First-principles data

Within PBEsol + non-self-consistent spin-orbit coupling on rescaled r²SCAN geometries, a freestanding [110]-oriented nanowire, 0.56 nm in diameter, of Al₃Hf (space group I4/mmm) (tI8 D0₂₂ lattice, 8 atoms per period, as Al₆Hf₂, at 300 K, current parallel to the wire) (remark: not checked against measurements; partly reconstructed from the ideal cut; functionals differ widely on its moments) is found to have a ballistic conductance of 3.03 G₀, a ballistic conductance per cross-sectional area of 0.960 ×10¹⁵ S/m², a ratio to the bulk's ballistic conductance per area of 2.10 and a ratio to the bulk's conductivity (at the same constant relaxation time) of 1.81. A free-standing 0.62 nm diameter [100] nanowire of HfN (space group Fm-3m) (12 atoms per repeat, as Hf6N6, 300 K, current along the wire) was studied in RPBE on rescaled r²SCAN geometries (remark: not checked against measurements), where its ballistic conductance (Fermi level shifted by -0.2 eV) equals 4.04 G₀, its ballistic conductance (Fermi level shifted by -0.1 eV) equals 4.69 G₀, its ballistic conductance (Fermi level shifted by +0.1 eV) equals 5.13 G₀ and its ballistic conductance (Fermi level shifted by +0.2 eV) equals 5.82 G₀. Within r²SCAN, a freestanding [21̄1̄0]-oriented nanowire, 0.49 nm in diameter, of Pd₂Al₃ (space group P3̄m1) (5 atoms/cell, cell formula Al₃Pd₂, 300 K, I ∥ wire axis) (remark: not checked against measurements; partly reconstructed from the ideal cut) is found to have a ballistic conductance (Fermi level shifted by -0.2 eV) of 2.94 G₀, a ballistic conductance (Fermi level shifted by -0.1 eV) of 3.00 G₀, a ballistic conductance (Fermi level shifted by +0.1 eV) of 3.00 G₀ and a ballistic conductance (Fermi level shifted by +0.2 eV) of 2.92 G₀. A freestanding [110]-oriented nanowire, 0.99 nm in diameter, of Os₂Al₃ (space group I4/mmm) (25 atoms/cell, cell formula Al₁₅Os₁₀, 300 K, I ∥ wire axis) was studied in RPBE on rescaled r²SCAN geometries (remark: not checked against measurements; partly reconstructed from the ideal cut; functionals differ widely on its moments), where its ballistic conductance (Fermi level shifted by -0.2 eV) equals 4.22 G₀, its ballistic conductance (Fermi level shifted by -0.1 eV) equals 4.33 G₀, its ballistic conductance (Fermi level shifted by +0.1 eV) equals 3.22 G₀ and its ballistic conductance (Fermi level shifted by +0.2 eV) equals 3.78 G₀. Within r²SCAN, a freestanding [100]-oriented nanowire, 0.96 nm in diameter, of AuAl₂ (space group Fm3̄m) (24 atoms/cell, cell formula Al₁₆Au₈, 300 K, I ∥ wire axis) (remark: not checked against measurements) is found to have a ballistic conductance (Fermi level shifted by -0.2 eV) of 6.13 G₀, a ballistic conductance (Fermi level shifted by -0.1 eV) of 4.57 G₀, a ballistic conductance (Fermi level shifted by +0.1 eV) of 4.16 G₀ and a ballistic conductance (Fermi level shifted by +0.2 eV) of 3.04 G₀.